Computed values

With hybrid DFT (HSE06), we obtain for the oxygen vacancy with 2 added hydrogen atoms near the interface of Al2O3 deposited on 4H-SiC(0001) (a-Al2O3, 0.8 Å from interface 1 with the Si-terminated (0001) face of 4H-SiC) (remark: one site in one model; shallow levels aren't counted) a favored charge state with the Fermi energy at the 4H-SiC VBM of 2 e and an equilibrium charge state at E_F = E_C in 4H-SiC of 0.00 e.
Calculations on interstitial carbon near the interface between nitrided SiO2 and 4H-SiC(11-20) (d = 0.9 Å from interface 2 into the a-SiO2, bonded to 1 N (charge +2), bonded to 1 H, 1 O and 2 Si (charge -2)) with DFT (r2SCAN) (remark: one site in one model; shallow levels aren't counted; the defect moves or rebonds away from this site) yield a favored charge state with the Fermi energy at the 4H-SiC VBM of 0.00 e and an equilibrium charge state at E_F = E_C in 4H-SiC of -1 e.